- LiTaO₃ (lithium tantalate) [R3c, no. 161], LiNbO3-type structure, in shear on (01-12) along [0-111], other stresses relaxed: r²SCAN elastic strain energy per atom at a shear strain of 1.4% 0.6 meV per atom, elastic strain energy per atom at a shear strain of 3.5% 3.7 meV per atom, elastic strain energy per atom at a shear strain of 7% 14.7 meV per atom, elastic strain energy per atom at a shear strain of 10.5% 33.0 meV per atom, elastic strain energy per atom at a shear strain of 14% 58.4 meV per atom, elastic strain energy per atom at a shear strain of 17.5% 89.2 meV per atom
- ClF₃ adsorbed on OH-terminated amorphous Al₂O₃ (7.2 OH nm⁻²), coverage 0.90 per nm², intact: r²SCAN+rVV10 (remark: one small patch, and a learned potential made the glass; the surface is metastable, as it has a lower form; at best metastable, as a reacted form is lower in r2SCAN+rVV10) net Bader charge of the adsorbate -0.33 e, VL shift upon adsorption -0.19 eV
- gaseous Ir(allyl)(CO), name: (allyl)(carbonyl)iridium: ωB97M-V//ωB97X-D3(BJ) C 2p contribution to the orbital occupied by the extra electron at the optimized anion geometry 38 %, Ir 6s contribution to the orbital occupied by the extra electron at the optimized anion geometry 24 %, Ir 5d contribution to the orbital occupied by the extra electron at the optimized anion geometry 22 %, O 2p contribution to the orbital occupied by the extra electron at the optimized anion geometry 5 %, contribution from outside the free atoms' occupied shells to the extra electron's orbital in the optimised anion 11 %, root-mean-square radius of the excess electron's orbital at the optimized anion geometry 2.1 Å
- CaF2 [Fm-3m], W on Ca's site: r²SCAN (remark: the spin is unsure) number of unpaired electrons in the +4 charge state 0.0, number of unpaired electrons in the +3 charge state 1, number of unpaired electrons in the +2 charge state 2, number of unpaired electrons in the +1 charge state 3, number of unpaired electrons in the 0 charge state 0.0, on-site magnetic moment of W in the +3 charge state, integrated over the PAW sphere 0.90 μ_B
- beta-silicon nitride, N-on-Si antisite, charge -1, atom: N with 2 Si at 1.62 to 1.63 Å, 1.8 Å from the defect: PBEsol ΔSCF on r²SCAN geometries (remark: such values missed their lab check) nitrogen 1s core-electron binding energy minus its value at the same site in the defect-free lattice -2.88 eV, N 1s BE shift referenced to the mean over N sites in the pristine host -3.16 eV
- a free-standing (001) film of 2 cation layers cut from monoclinic (P21/c) HfO2, with 2 × (O replaced by 2 F) on each face per 26 Å² cell: r²SCAN+rVV10 (remark: not checked against measurements) cation Bader charge averaged over cation layer 1 on both sides (layer 1 = outermost) 2.75 e
- amorphous SiO2 with 4.1 OH per nm², carrying the product of O-H* + Mo(PhEt)2 → O-Mo(PhEt)(PhEt·H)*, H2 adsorbed, 1.45 nm² cell: optB88-vdW//r²SCAN+rVV10 (remark: not checked against measurements; one patch of a glass that a learned potential made; the precursor's own reaction is doubtful; the slab has a lower form) molecular ΔE_ads (negative for binding) -0.10 eV
- gaseous Co(CO)2(NO)(NH3), name: amminedicarbonyl(nitrosyl)cobalt: r²SCAN-D4//ωB97X-D3(BJ) (remark: not checked against measurements) vertical IE 7.55 eV, adiabatic IP 7.39 eV
- surface-bound NHNH on (001)-oriented, Mo/N-terminated beta-phase Mo₂N: RPBE//rev-vdW-DF2 (remark: the same calculation in rev-vdW-DF2 missed its lab check on binding energies) ΔG_ads (harmonic approximation, 200 °C, 10 Pa) -1.21 eV, ΔG_ads (harmonic approximation, 300 °C, 10 Pa) -0.94 eV, ΔG_ads (harmonic approximation, 400 °C, 10 Pa) -0.67 eV
- In-Ga-Zn oxide (amorphous, 10:1:1 metal atomic ratio), O atom (bonded to 3 In and 1 Zn; 2.77 Å from the defect) at an O vacancy holding one H (charge -1; as H on metal; the missing O was bonded to 4 In; nearest metals In at 1.7 Å, In at 1.9 Å, In at 2.2 Å, In at 3.1 Å and In at 3.7 Å): HSE06 on r²SCAN geometries (remark: such values missed their lab check; a learned potential made the glass; it may ionize in a larger cell; metals trap two of the electrons, and in HSE06 such forms are almost never as stable as charge +1) ¹⁷O C_Q -2.59 MHz
- α-gallium(III) oxide, Br on the O site, with the pure elements as reservoirs: rev-vdW-DF2 with HSE06 band edges (remark: not converged with the cell's size; not checked against measurements) formation energy with the Fermi level at midgap 5.30 eV, equilibrium charge state for a mid-gap Fermi level 1 e
- 3C-SiC [F-43m], Zn on Si's site, in its lowest form at each charge: HSE06 (remark: not checked against measurements) (1-/2-) CTL above the VBM 1.34 eV, pressure coefficient of the (-1/-2) transition level relative to the valence band maximum 3 meV/GPa, pressure derivative of the (-1/-2) level depth below the conduction-band minimum -5 meV/GPa
- nitrogen incorporated in place of oxygen in an amorphous oxide of In, Ga and Zn in the atomic ratio 1:2:1, at an O site originally bonded to Zn at 1.99 Å, In at 2.16 Å, Ga at 2.18 Å, In at 2.23 Å, Fermi level at the conduction band minimum, against ½N2 and ½O2: HSE06 (remark: a learned potential made the glass; not checked against measurements, and a related check on crystals missed; a single hole may be bound too weakly; one site in one model) formation energy in charge state 0 4.53 eV
- In-Ga-Zn oxide (amorphous, 1:3:6 metal atomic ratio), O atom (bonded to 4 Zn at 1.94 to 2.02 Å), defect-free, quenched sample 4: HSE06 on r²SCAN geometries (remark: such values missed their lab check; a learned potential made the glass) ¹⁷O C_Q -2.23 MHz
- zinc-blende InP [F-43m], N on P's site next to a vacancy of P, charge +3, Cs symmetry, local vibrational mode: the 2nd highest of 3: r²SCAN fraction of the mode's kinetic energy localized on the defect's N atom 0.94, angle of the mode eigenvector to a ⟨110⟩ axis at the defect's nitrogen atom 0 degrees
- a-In-Zn-O (cation ratio In:Zn = 1:5), Zn atom (bonded to 4 O; 3.57 Å from the defect) at an O vacancy holding one H (charge +1; as H on metal; the missing O was bonded to 3 In; nearest metals In at 2.1 Å, In at 2.2 Å, In at 2.9 Å, In at 3.5 Å and Zn at 3.6 Å): HSE06 on r²SCAN geometries (remark: such values missed their lab check; a learned potential made the glass) ⁶⁷Zn quadrupolar coupling constant C_Q 15.9 MHz
- CH₃N on Si-terminated MnP-type RhSi(011), axes b < a < c: RPBE//rev-vdW-DF2 (remark: the same calculation in rev-vdW-DF2 missed its lab check) ΔE_form with CH₄, NH₃ and H₂ gases as the energy reference 2.06 eV
- N on O's site in amorphous Ga-Zn oxide (Ga:Zn = 1:2), at an O site originally bonded to Ga at 1.85 Å, Zn at 1.97 Å, Zn at 2.02 Å, Zn at 2.12 Å: HSE06 (relaxed in HSE06) (remark: a learned potential made the glass; not checked against measurements, and a related check on crystals missed; one site in one model) (1+/0) CTL below the CBM 1.60 eV, (0/1-) CTL below the CBM 0.75 eV, (1+/1-) CTL above the VBM 1.60 eV, (1+/0) CTL above the VBM 1.17 eV, (0/1-) CTL above the VBM 2.03 eV
- L12 HfIr₃, averaged over orientations, single crystal with fully diffuse surfaces: r²SCAN + SOC + a Boltzmann size-effect model (remark: not checked against measurements; its bulk resistivity comes from a calculation that missed its lab check) ρ(295 K) of a square wire, w = h = 5 nm 31.4 uOhm cm, ρ(295 K) of a square wire, w = h = 10 nm 22.3 uOhm cm, ρ(295 K) of a square wire, w = h = 20 nm 17.6 uOhm cm, ρ(295 K) of a square wire, w = h = 50 nm 14.9 uOhm cm
- isolated neutral Ar–Fe atom pair, lowest electronic state found: scalar-relativistic r²SCAN excitation energy from the lowest to the next electron configuration found at 2.6 Å 0.13 eV, excitation energy from the lowest to the next electron configuration found at 2.8 Å 0.13 eV, excitation energy from the lowest to the next electron configuration found at 3 Å 0.11 eV
- Al-terminated θ-CuAl2(110) / MnP-type NiSi(010) junction, listed from the bottom up, matched at 4:3 surface cells, strained by up to 2.5%, each crystal's close-packed rows turned from the last one's by 13°: PBEsol + Landauer transport (remark: the same calculation in r2SCAN missed its lab check on sharp joins of pure metals; an idealized interface; may not be converged) specific resistance (resistance × area) 1.68 fΩ m², mode-averaged reflection probability of electrons injected from the bottom CuAl₂ electrode 65.2 %, averaged electron reflection probability from the overlying NiSi side 42.5 %, Landauer conductance per unit cross-sectional area 0.3208 ×10¹⁵ S/m²
- bare, unpassivated NiSi(010) (space group No. 62, Pnma setting, b shortest), surface Si atom (bonded to 4 Ni and Si, and to F of the adsorbate; 0.1 Å above the adsorbate-free surface's top heavy atom; one of 2 alike) beside reacted octafluorocyclobutane (split into C4F6 (with no bond to the surface) and 2 × F (on Si)), coverage 0.89 per nm²: r²SCAN+rVV10 (remark: the thin slab distorts; the surface is metastable, as it has a lower form; other products may be lower) distance from Si to its nearest bonded Ni neighbour 2.26 Å, maximum bond distance r_max(Si–Ni) 2.44 Å, r(Si-Si) 2.48 Å, bond length between surface Si and adsorbate F 1.61 Å
- a-In-Zn-O (cation ratio In:Zn = 1:1), In atom (neighbours O at 2.05, 2.07, 2.11 and 2.20 Å; H at 2.07 Å; nearest metal Zn at 3.05 Å; 2.07 Å from the defect) at interstitial H (charge 0; as H on metal; nearest metals Zn at 1.7 Å, In at 2.1 Å, In at 2.4 Å, In at 3.0 Å and In at 3.3 Å): r²SCAN (remark: a learned potential made the glass; the structure isn't a minimum in HSE06; this form is never the stable one in HSE06) s-orbital spin population in the atom's PAW sphere -0.005 electrons, p component of the local spin magnetization in the PAW sphere 0.001 electrons, net spin of d character in the atom's projector augmented-wave sphere 0.010 electrons
- transition state of the gas-phase reaction HCl + SiH3OSiOSiH3 → SiHCl(OSiH3)2, singlet path; second reactant: a molecular model of a twofold Si, which is a silylene; surface modeled: silica: ωB97X-D3(BJ) magnitude of the imaginary wavenumber 1102 cm^-1, Σq_Hirshfeld (atoms of reactant 1) -0.17 e
- MgO [Fm-3m], C on O's site, charge +2, spin 1, about C2v symmetry: r²SCAN on HSE06 geometries (remark: this charge is never the stable one) N↑ − N↓ summed over all C atoms 1.32 electrons, N↑ − N↓ summed over all Mg atoms 0.21 electrons, N↑ − N↓ summed over all O atoms 0.46 electrons
- the gas-phase dissociative electron attachment e⁻ + (CF3)2C=CH2 → CF3C(CF2)CH2 + F⁻, parent molecule: hexafluoroisobutene: PBE0-D3(BJ)//ωB97X-D3(BJ) (remark: not checked against measurements) 0 K thermochemical threshold energy 1.40 eV
- amorphous In-Ga-Zn oxide (In:Ga:Zn = 2:1:1), O atom (bonded to 2 In and 1 Ga; 3.47 Å from the defect) at an O vacancy holding two H (charge +2; as one H on metal and a hydroxyl; the missing O was bonded to 2 In and 2 Zn; nearest metals Zn at 1.9 Å, In at 2.2 Å, In at 2.2 Å, Zn at 2.6 Å and Zn at 3.5 Å): HSE06 on r²SCAN geometries (remark: such values missed their lab check; a learned potential made the glass) ¹⁷O C_Q 5.29 MHz
- single I dopant replacing a host atom 3.8 Å under the Ir(100) surface: r²SCAN+rVV10 on rescaled rev-vdW-DF2 geometries (remark: the same calculation in rev-vdW-DF2 missed its lab check on pure metals; the real surface reconstructs, unlike this one) I_Ir defect formation energy with chemical potentials fixed by gas-phase HI minus ½ H₂ for I and the elemental solid for Ir 4.87 eV
- In-Ga-Zn oxide (amorphous, 1:1:2 metal atomic ratio), O atom (bonded to 4 Zn; 3.34 Å from the defect) at an O vacancy (charge 0; the missing O was bonded to 2 In and 2 Zn; nearest metals Zn at 1.7 Å, In at 1.8 Å, In at 2.5 Å, Zn at 2.6 Å and Zn at 3.5 Å): r²SCAN (remark: not checked against measurements; a learned potential made the glass; with the core hole its sign may differ) initial-state O 1s binding energy relative to the average for oxygen in the defect-free film -0.06 eV, initial-state ΔBE(O 1s) vs. the same atom without the defect -0.15 eV
- C₂H₄_ad → 2 CH₂_ad on Co(0001): harmonic transition-state theory on r²SCAN+rVV10//rev-vdW-DF2 (remark: the same calculation in rev-vdW-DF2 missed its lab check on barriers) lg(k_fwd/s⁻¹) at 200 °C 3.4, lg(k_fwd/s⁻¹) at 300 °C 5.1, lg(k_fwd/s⁻¹) at 400 °C 6.2, log10 kb (s⁻¹ per site, unit coverages) at 300 °C 10.9, log10 of the reactive uptake coefficient per gas-surface collision at T = 300 °C -0.3
- Bi-doped InP (F-43m, 6.1×10²⁰ cm⁻³, 3.12% of P sites substituted), periodic array of neutral dopants, at the undoped r2SCAN+rVV10 lattice, no spin-orbit coupling: TASK on r²SCAN geometries (remark: not checked against measurements) number of free charge carriers in the host bands per impurity atom 0.00
- tetragonal (P42/nmc) ZrO2 with Ga on 6.25% of the cation sites and compensating vacancies on 1.56% of the O sites, clamped to the polar phase's (001) plane at -2% biaxial strain, in its own lowest orientation, one quasi-random Zr30Ga2O63 cell: r²SCAN+rVV10 mean net Bader charge of Ga 2.00 e, mean net Bader charge of Zr 2.69 e, mean net Bader charge of O -1.35 e